SG4 gives Cu7Al (Fm-3m) an electronic DOS in a window of about ±0.2 eV centered on the Fermi energy of 0.251 states/eV per atom.

vdW-DF-C09 gives intermetallic Sc3CoAu2 (P4/mmm, #123) an electronic DOS in a window of about ±0.2 eV centered on the Fermi energy of 0.746 states/eV per atom, a spin polarisation in the vicinity of the Fermi level of 2.45 % and a maximum site-projected spin moment of 0.564 Bohr magnetons.

DFT-r2SCAN predicts that intermetallic Ru3Ag2NiAl2 (P4/mmm, #123) has an electronic DOS in a window of about ±0.2 eV centered on the Fermi energy of 0.528 states/eV per atom, a spin polarisation in the vicinity of the Fermi level of -33.91 % and a maximum site-projected spin moment of 1.853 Bohr magnetons.

DFT (LDA) gives L12 PtNi3 (Pm-3m, #221) (+3% strain applied along the [110] axis) an electronic DOS in a window of about ±0.2 eV centered on the Fermi energy of 1.721 states/eV per atom, an avg. Fermi velocity vF of 2.438 10⁵ m/s, a spin polarisation in the vicinity of the Fermi level of -59.24 % and a maximum site-projected spin moment of 0.651 Bohr magnetons.

DFT (LDA) gives Ca2MgCo2 (Immm) (on the lattice of Ca2MgRh2) an electronic DOS in a window of about ±0.2 eV centered on the Fermi energy of 1.103 states/eV per atom, a spin polarisation in the vicinity of the Fermi level of -63.51 % and a maximum site-projected spin moment of 0.728 Bohr magnetons.

r2SCAN+D3(BJ) predicts that SeTe (C2/m, #12) has an electronic DOS in a window of about ±0.2 eV centered on the Fermi energy of 0.307 states/eV per atom.

DFT (LDA) predicts that Sn2GeC (P-6m2, #187) has an electronic DOS in a window of about ±0.2 eV centered on the Fermi energy of 0.427 states/eV per atom.

r2SCAN+rVV10 gives L11 PtCu (R-3m, #166) an electronic DOS in a window of about ±0.2 eV centered on the Fermi energy of 0.393 states/eV per atom and an avg. Fermi velocity vF of 7.954 10⁵ m/s.

vdW-DF-C09 predicts that the calcium iridium indium oxide Ca2IrInO6 (C2/m, #12) (in the Sr2IrInO6 lattice) has an electronic DOS in a window of about ±0.2 eV centered on the Fermi energy of 0.512 states/eV per atom, a spin polarisation in the vicinity of the Fermi level of -66.17 % and a maximum site-projected spin moment of 1.010 Bohr magnetons.

DFT-r2SCAN predicts that TiW2Mn (P4/nmm) has an electronic DOS in a window of about ±0.2 eV centered on the Fermi energy of 0.534 states/eV per atom.

DFT (LDA) predicts that intermetallic NbMo (Cmmm, #65) has an electronic DOS in a window of about ±0.2 eV centered on the Fermi energy of 0.587 states/eV per atom, an avg. Fermi velocity vF of 8.072 10⁵ m/s and a total-energy difference E − E_Imm2 of 15.23 meV per atom.

HISS gives the lanthanum palladium boride LaPd3B (Pm-3m, #221) an electronic DOS in a window of about ±0.2 eV centered on the Fermi energy of 0.618 states/eV per atom.